DFT results

BrIPd (space group P2_1/c), gap: HSE06, wavelength: 589, thickness: 500
functional: r²SCAN with independent particles and HSE06's gap
ion-clamped dielectric constant within the independent-particle approximation (IPA): 11.66

niobyl phosphate (space group P4/n)
functional: r²SCAN+rVV10 with independent particles and HSE06's gap
ion-clamped dielectric constant within the independent-particle approximation (IPA): 3.78
V-number: 32.1
polarization anisotropy of the absorption onset: 0.01 eV
abs. coeff. (589 nm): 0.00 per μm

Au2BrCl (space group Pmma), gap: HSE06, wavelength: 589, thickness: 500
functional: r²SCAN+rVV10 with independent particles and HSE06's gap
ion-clamped dielectric constant within the independent-particle approximation (IPA): 5.53

hexagonal monocalcium aluminate
functional: r²SCAN with independent particles and G0W0's gap
ion-clamped dielectric constant within the independent-particle approximation (IPA): 2.51
V-number: 78.4
polarization anisotropy of the absorption onset: 0.13 eV
abs. coeff. (230 nm): 0.00 per μm